AuAl (P21/m), stoichiometric crystal, cell with β = 92°; RPBE + transition-state theory with r2SCAN vibrations (remark: the same calculation in r2SCAN missed its lab check on diffusion in compounds; a lower path may exist); Arrhenius activation energy at 300 °C of the net-transport (not tracer) diffusivity of Au (along b): 1.40 eV; log10 of the net-transport (not tracer) diffusivity of Au in cm²/s at 100 °C (along b): -20.6; log10 of the net-transport (not tracer) diffusivity of Au in cm²/s at 300 °C (along b): -14.1; log10 of the net-transport (not tracer) diffusivity of Au in cm²/s at 400 °C (along b): -12.2